| formula | symmetry | functional | remark | result |
|---|---|---|---|---|
| Ca2 Cu3 Ga4 Ni1 | P-4m2, #115 | r2SCAN meta-GGA | - | real permittivity ε′ at 633 nm -13; imaginary part of the relative permittivity at 633 nm 15 |
| Cs8Sb2Te | Immm | r²SCAN+rVV10 shifted to the HSE06 gap | - | refractive index n (λ → ∞) 2.43; ε∞ 5.93; real refractive index (589 nm) 3.13; long-wavelength Δn 0.050; 589 nm birefringence 0.682; threshold energy for direct absorption of 1 per micrometer 1.57 eV |
| C2H7GdO8S | P-1 | r²SCAN+SOC | - | magnetic polarization J (spin only) 0.47 T |
| La2 Sn1 Zn2 | P4/mbm, #127 | r2SCAN meta-GGA | - | computed band gap with SOC 0.00 eV |
| Ba5V3O12F | P63/m | r2SCAN meta-GGA | - | conduction-band density-of-states effective mass 16 m_e; NC (300 K) 1.7e+21 per cm³; CB1–CB2 separation 0.00 eV; valence-band hole effective mass 22 m_e; density-of-states mass md* for holes 19 m_e; NV (300 K) 2e+21 per cm³ |
| As2 Co1 La1 Rh1 | P4/nmm, #129 | r2SCAN meta-GGA | - | minimum Co–As interatomic distance 2.44 angstrom; minimum Rh–As interatomic distance 2.45 angstrom; minimum La–Co interatomic distance 3.20 angstrom |
| Ge6 Ti2 W1 | C222, #21 | r2SCAN meta-GGA | - | germanium 4p occupation number per atom 2.7; band center ε_4p − EF of occupied Ge states -4.22 eV |
| Li1 Mn1 S5 Y2 | Cmc2_1, #36 | HSE06 hybrid DFT | - | computed Eg^dir 1.21 eV |
| Np2 O6 Pu1 | Immm, #71 | r²SCAN shifted to the HSE06 gap | - | refractive index n (λ → ∞) 2.37; ε∞ 5.62; real refractive index (589 nm) 2.69; long-wavelength Δn 0.150; 589 nm birefringence 0.430; threshold energy for direct absorption of 1 per micrometer 2.31 eV |
| C8H7O2RbTe | P2_1/c, #14 | r²SCAN+rVV10 | - | minimum H–C interatomic distance 1.08 angstrom; minimum C–O interatomic distance 1.24 angstrom; C–C nearest-neighbor distance 1.39 angstrom; minimum C–Te interatomic distance 2.11 angstrom; minimum Rb–O interatomic distance 2.87 angstrom |
| Na2C6O4Br2·4H2O | P-1, #2 | r²SCAN+rVV10 | - | formation energy per atom -0.90 eV per atom |
| Bi1 F1 Mo1 O4 | C2/m, #12 | GW (G0W0 from r²SCAN) | - | computed band gap Eg 5.54 eV |
| Sr3Gd4O9 | R3 | r2SCAN meta-GGA | - | net magnetic moment μ 0.00 Bohr magnetons per atom |
| BYF | I-42m, #121 | r2SCAN meta-GGA | - | mean atoms-in-molecules (AIM) charge on Ba 1.75 e; mean atoms-in-molecules (AIM) charge on Y 2.40 e; mean atoms-in-molecules (AIM) charge on F -0.82 e |
| Ba2 Br1 N1 | R-3m, #166 | r²SCAN+rVV10 | - | elastic tensor component C11 66.5 GPa; elastic tensor component C12 30.6 GPa; elastic tensor component C13 31.4 GPa; elastic tensor component C33 84.0 GPa; elastic tensor component C44 25.1 GPa; elastic tensor component C14 9.0 GPa |
| Pd1 Sn1 Te3 | P2_1/m, #11 | r²SCAN+rVV10 | - | mean atoms-in-molecules (AIM) charge on Pd -0.13 e; mean atoms-in-molecules (AIM) charge on Sn 0.66 e; mean atoms-in-molecules (AIM) charge on Te -0.18 e |
| Na5 O6 W1 | C2/m, #12 | r2SCAN meta-GGA | - | Fermi-level DOS projected onto W 5d orbitals (per eV per W atom) 0.006; Fermi-level DOS projected onto O 2p orbitals (per eV per O atom) 0.75 |
| Br1 Ge1 Te1 | C2/m, #12 | r²SCAN+rVV10 | - | average Bader volume per Ge atom 20.7 Å3; average Bader volume per Te atom 36.3 Å3; average Bader volume per Br atom 37.3 Å3 |
| Al1 Pt12 Sn3 | P4/mmm, #123 | r2SCAN meta-GGA | metallic, and in good metals electrons carry most of the heat | Pugh's ratio B/G 3.07; longitudinal speed of sound 4.28 km/s; shear sound velocity 2.04 km/s; mean sound velocity vm 2.30 km/s; Debye temperature 272 K; glass limit of κ_lat 0.74 W/m-K |
| calcium gallate | Pna2_1, #33 | r2SCAN meta-GGA | - | energy offset between the first and second valence bands 0.00 eV |
| Rh2 Y3 Zn9 | Immm, #71 | r2SCAN meta-GGA | - | volume per atom 17.2 Å³/atom |
| Se6 Tl3 U2 Y1 | C2/m, #12 | r²SCAN+rVV10 | - | minimum Y–Se interatomic distance 2.88 angstrom; minimum U–Se interatomic distance 2.94 angstrom; minimum Tl–Se interatomic distance 3.29 angstrom |
| Cs1 Na2 Se4 V1 | I-42m, #121 | r²SCAN+rVV10 shifted to the HSE06 gap | - | refractive index n (λ → ∞) 2.29; ε∞ 5.25; real refractive index (589 nm) 2.81; long-wavelength Δn 0.000; 589 nm birefringence 0.089; threshold energy for direct absorption of 1 per micrometer 1.98 eV |
| Ga2 La2 Ni3 | Cmcm, #63 | r2SCAN meta-GGA | - | CIELAB lightness 79; a* 0.00; CIELAB yellow-blue coordinate b* 2; chroma (C*ab) 2 |